DFT results

When the (0001) NbSeS surface [P-3m1, #164] is calculated with PBE, the surface energy is 0.01 J/m².
When delafossite AgScO2 [R-3m] is calculated with r2SCAN+rVV10, the mean electron mass is 0.63 electron masses.
When K4P2O7 [C2/c, #15] is calculated with r2SCAN, the net moment is 0.00 μB per atom.
When Ba3La4O9 [P-3m1, #164] is calculated with r2SCAN, the density is 6.32 g/cm³, the energy above competing phases is 14 meV/atom and the cohesive energy is 6.29 eV/atom.
When Hf2CS2 [R-3m, #166] is calculated with r2SCAN, the volume is 18.1 Å³ per atom.
We ran r2SCAN+rVV10 on the (100) Ga4Si surface [F-43m, #216] and found that its surface energy is 0.88 J/m².
We ran r2SCAN+rVV10 on Ca2Y3Au4 [I4/mmm, #139] and found that its volume is 24.8 Å³ per atom.
We ran r2SCAN on a 4H-SiC crystal grown in hydrogen (10^−1 bar, 2030 °C, anion share 1) with Al incorporated at 10^20.45 cm⁻³ (remark: hydrogen from H2 or its compound with the anion, whichever gives it the lower chemical potential) and found that its log10 of the holes per cm³ is 20.45, its acceptor level is 0.160 eV, its log10 of the solubility per cm³ is 20.50 and its supersaturation is -0.0476 eV.
When MnP-type NiGe is calculated with r2SCAN, the density is 8.21 g/cm³, the energy above competing phases is -38 meV/atom, the cohesive energy is 4.53 eV/atom and the states at Fermi level is 0.28 per eV per atom.
We ran optB86b-vdW on Dy2GeI2 [R-3m, #166] and found that its barrier to sliding is 1.34 meV/Å².
When Li3CuO2 [Ibam, #72] is calculated with rev-vdW-DF2, the energy of formation is -1.62 eV per atom.
We ran HSE (32% exact exchange) on Sn in Al39Ga6In3N48 at +1.5% strain and found that its energy over the unstrained binaries is 44 meV per cation.
When aluminate sodalite Cd4Al6O12Te is calculated with r2SCAN, the volume is 15.7 Å³ per atom.
When Cs2ZnO2 [Ibam, #72] is calculated with the study of doping limits (r2SCAN, against HSE06's band edges), the p-type doping limit above the valence-band top is 0.35 eV.
When InAsO3 [R-3, #148] is calculated with HSE06, the calculated band gap is 1.16 eV.
When MgTiN2 [R-3m, #166] is calculated with r2SCAN, the bulk modulus is 218 GPa.